## CN adsorbed on Si/Ti-terminated Ti5Si3(0001), A = 1.44 nm²
rev-vdW-DF2 results
remark: not checked against measurements; the surface itself rearranges; at best metastable in rev-vdW-DF2
adsorbate formation energy, averaged over all adsorbates at 6.9/nm², with respect to CH4(g), NH3(g) and H2(g): 1.67 eV
adsorbate formation energy, averaged over all adsorbates at 8.3/nm², with respect to CH4(g), NH3(g) and H2(g): 1.83 eV

## amorphous In-Ga oxide (In:Ga = 2:1), In atom (bonded to 6 O; 3.70 Å from the defect) at an O vacancy holding one H (charge +1; as H on metal; the missing O was bonded to 1 In and 2 Ga; nearest metals Ga at 2.1 Å, Ga at 2.5 Å, In at 3.1 Å, Ga at 3.2 Å and Ga at 3.6 Å)
r²SCAN results
remark: such values missed their lab check, which had only other elements; a learned potential made the glass
¹¹⁵In nuclear quadrupole coupling constant (C_Q): -124 MHz
asymmetry parameter of the nuclear quadrupole interaction: 0.81

## polar orthorhombic ZrO2 (space group Pca2_1) with 12.5% of the cations replaced by Al and 6.25% of the anions replaced by F, mechanically free, single Zr28Al4O60F4 SQS, monodomain, long axis as 1, polarization as 3, sign of P taken from the fluorite reference
GGA-PBEsol results
remark: not checked against measurements; the polar phase is strongly distorted; a more distorted form of the stress-free polar phase is lower
elastic constant C11: 233 GPa
elastic constant C22: 348 GPa
elastic constant C33: 340 GPa
elastic constant C23: 124 GPa
elastic constant C13: 63 GPa
elastic constant C12: 99 GPa

## gas-phase DEA reaction Si(SiCl3)Cl2 + e⁻ → Si(SiCl3)Cl + Cl⁻
B2GP-PLYP-D3(BJ)//ωB97X-D3(BJ) results
remark: not checked against measurements
thermochemical onset at 0 K: -0.05 eV

## bare Ir(111), Cl atom (bonded to Mo, and to Ir of the surface; Cl-Mo 2.42 Å, Cl-surface Ir 2.44 Å) of intact adsorbed MoO2Cl2, coverage 0.98 per nm²
PBEsol ΔSCF on r2SCAN+rVV10 geometries results
remark: its lab check passed, but had no case like this; partly dissociated, with a bond stretched by over 18%; at best metastable, as a reacted form is lower
Cl 2p3/2 core-electron binding energy (CEBE) from EF on a scale anchored to one measured line: 198.57 eV

## the aqueous conversion of [SnCl2(OH)2(H2O)2] (octahedral, singlet) to [SnCl2(OH)2(H2O)] (trigonal bipyramidal, singlet), balanced by liquid water
r2SCAN-D4/SMD//B3LYP-D4 with no outer waters results
remark: not checked against measurements
standard Gibbs energy change at 25 °C: 11.4 kJ mol⁻¹

## Cu (Fm-3m), La replacing Cu at the peak of the γ-surface path for a 1/2[1-10] displacement on (110)
r²SCAN results
Bader charge on La at the site closest to the fault plane: 1.23 e
shortest interatomic distance from La at the site adjacent to the fault plane (closest site): 2.583 Å
net atomic charge of La from Bader analysis, far from the fault: 1.10 e
shortest bond length of La in the bulk-like region away from the fault: 2.689 Å
relaxation volume far from the fault: 22.1 Å^3

## ZrN (zirconium nitride) (Fm-3m), Si interstitial
optB86b-vdW on r2SCAN geometries results
remark: not checked against measurements; it pushes an atom of N off its site
solution energy of Si relative to bulk Si: 7.12 eV

## one H2 molecule on free-standing pristine monolayer InSe
transition-state theory on rev-vdW-DF2 on r2SCAN+rVV10 geometries results
remark: not checked against measurements; rough, by a factor of ten or more; no tunnelling
log10 of the permeation rate per pore in s⁻¹ from the gas at 1 bar and 25 °C: -23.2
log10 of the permeation rate per pore in s⁻¹ from the gas at 1 bar and 400 °C: -6.3

## Co (P63/mmc), decohesion at a (0001) layer of ruthenium atoms substituting for cobalt, Ru areal density 4.78 nm⁻², i.e. 1 per 4 in-plane primitive cells, uncharged cell, interlayer spacing 1.98 Å at the cut
RPBE on rescaled PBEsol geometries results
remark: not checked against measurements
relaxed cleavage energy (sum over both faces): 3.70 J m⁻²

## gas-phase reaction Mo(PF3)5 → Mo(PF3)4 + PF3
ωB97M(2)//PBE0-D3(BJ) results
remark: this method missed its lab check
bond dissociation enthalpy at 298 K: 167.8 kJ mol⁻¹

## otherwise Cl-passivated Si(001)-(2 × 1) surface, reaction SiHCl(g) → SiHCl* (addition to dangling bonds; the Si atom bridges the two sites) at the two atoms of one dimer (bare Si and bare Si), simulation cell of area 2.36 nm²
r2SCAN+rVV10 results
remark: this method missed its lab check on barriers; no saddle was found
activation barrier (from the start of the path): 0.00 eV

## Nb3Te4 (P63/m), r2SCAN structure
HSE06 + Boltzmann transport with a constant mean free path results
remark: the same calculation in r2SCAN missed its lab check; without dispersion, so weakly bound layers or chains may lie too far apart; so anisotropic that a polycrystal's value can lie far from the mean; numerically unsure, as it hardly conducts in one direction
Hall carrier density at 295 K from the absolute value of the average Hall coefficient: 0.0876 ×10²² cm⁻³

## HI adsorbed on Sc/Si-terminated ScSi(010) (axes c < a < b)
detailed balance with unit sticking on r2SCAN+rVV10//rev-vdW-DF2 results
remark: the same calculation in rev-vdW-DF2 missed its lab check on binding energies
log10(k_des/s⁻¹) at 200 °C: 7.8
log10(k_des/s⁻¹) at 300 °C: 9.0
log10(k_des/s⁻¹) at 400 °C: 9.8

## periodic (111) heterostructure of alternating SrTiO3 and CaHfO3 perovskite layers, 2 and 2 cation planes in turn, stress-free, space group R3
r2SCAN+rVV10 results
remark: not checked against measurements
average bond length dav of Hf: 2.065 Å
shortest Hf–X bond (X = any bonded atom): 2.020 Å
effective coordination number of Hf: 5.9
max. Hf displacement from ideal site: 0.11 Å
max. O displacement from ideal site: 0.52 Å

## MeCp adsorbed on Pt(111)
rev-vdW-DF2 results
remark: this method missed its lab check
formation energy relative to CH4(g) and H2(g): 4.35 eV